DFT results

At the DFT (r2SCAN) level, Hf4RhCu3 in Pmmm shows a Hf–Cu nearest-neighbor distance of 2.76 Å and a Hf–Rh nearest-neighbor distance of 2.80 Å.
According to DFT (r2SCAN), Rb2GeCl2F4 in C2/m has a Ge–F nearest-neighbor distance of 1.80 Å, a Ge–Cl nearest-neighbor distance of 2.32 Å and a Rb–F nearest-neighbor distance of 2.92 Å.
At the DFT (r2SCAN) level, Na6PdAu2 in R-3m shows a Pd–Au nearest-neighbor distance of 2.67 Å, a Na–Au nearest-neighbor distance of 2.89 Å and a Na–Pd nearest-neighbor distance of 3.01 Å.
According to DFT (r2SCAN), NbV2 in Fd-3m has a first-neighbor distance r(V–V) of 2.52 Å and a Nb–V nearest-neighbor distance of 2.95 Å.
According to r2SCAN+rVV10, C20H11N3 in P-1 has a H–N nearest-neighbor distance of 1.01 Å, a C–H nearest-neighbor distance of 1.08 Å, a C–N nearest-neighbor distance of 1.16 Å and a first-neighbor distance r(C–C) of 1.37 Å.
At the r2SCAN+rVV10 level, C20H22Br2N2O2 in P-1 shows a H–O nearest-neighbor distance of 0.98 Å, a C–H nearest-neighbor distance of 1.08 Å, a C–N nearest-neighbor distance of 1.33 Å, a first-neighbor distance r(C–C) of 1.36 Å and a H–Br nearest-neighbor distance of 2.31 Å.
According to DFT (r2SCAN), BaZn4Ge3 in P4/mmm has a first-neighbor distance r(Ge–Ge) of 2.58 Å, a Zn–Ge nearest-neighbor distance of 2.60 Å and a Ba–Zn nearest-neighbor distance of 3.42 Å.
According to DFT (r2SCAN), CaLaCuSi3 in Fmmm has a Cu–Si nearest-neighbor distance of 2.28 Å, a Ca–Si nearest-neighbor distance of 3.19 Å and a La–Si nearest-neighbor distance of 3.20 Å.